Task: estimate the SevenNet-l3i5 (machine-learned potential) result for the (0 1 0) face of M'-TaYO₄ (10.8 Å film).
Answer: surface energy 0.6 J/m²

Task: estimate the GGA-PBEsol result for Y2Pd2Pb [P4/mbm].
Answer: formation energy -0.9 eV per atom

Task: estimate the r2SCAN meta-GGA result for the Al_Mn defect in cubic MnCsF₃ (1 in 6).
Answer: mean distance from the doped site to its 6 nearest neighbours 1.834 Å and change in volume per atom -0.152 %

Task: estimate the HSE03 result for the (112̄0) face of trigonal C₂Si [P3m1] (4.4 Å film).
Answer: electron affinity 4.8 eV

Task: estimate the r2SCAN meta-GGA result for a sheet of GeIn2Te4 [R-3m] (2 layers).
Answer: density of states within about 0.2 eV of the Fermi level 0.185 states/eV per atom

As measured, Rb2O (antifluorite, Fm-3m) has a formation enthalpy of -330 kJ/mol (298 K).
Q: What does GGA-PBEsol give for Rb2O [R-3m] (remark: doubtful: it includes the strain energy of another functional's geometry)?
A: The formation energy is -1.0 eV per atom.

Task: estimate the r2SCAN meta-GGA result for the V_W (q = 0) defect in orthorhombic WNb [Cmmm] (32-atom cell).
Answer: density of states within about 0.4 eV of the Fermi level 0.754 states/eV per atom

Task: estimate the PBE0@PBE result for the (0001) face of α-quartz GeO₂ (7.6 Å film).
Answer: electron affinity 4.8 eV

Q: What does DFT-LDA give for Y3In3Ga2N8 [Cm]?
A: The computed band gap is 1.1 eV.

Task: estimate the GGA-PBEsol result for the (112̄0) face of rhombohedral Ag₂ClBr [R3̄m] (7.9 Å film).
Answer: computed band gap 1.0 eV

Q: What does GGA-PBEsol give for the Ag_Cu (q = 0) defect in orthorhombic SnCu₂Ag [Cmcm] (32-atom cell, from the pure elements)?
A: The formation energy is 0.1 eV.

Q: What does DFT-LDA give for monoclinic MoWS₂Te₂ [Cm] (remark: doubtful)?
A: The electron effective mass is 0.47 electron masses.

Q: What does LDA (VWN) give for 2H-WSSe?
A: The electron effective mass is 0.46 electron masses.

Q: What does GGA-PBE give for orthorhombic TiGeSi [Imm2]?
A: The density of states within about 0.4 eV of the Fermi level is 0.565 states/eV per atom.

Q: What does HSE06@PBE give for a sheet of InGaSe2 [Pm] (2 layers)?
A: The computed smallest direct gap is 1.885 eV.

Q: What does r2SCAN meta-GGA give for the V_Mo (q = 0) defect in triclinic Al₅Mo [P1̄] (36-atom cell, Mo-rich)?
A: The formation energy is 3.3 eV.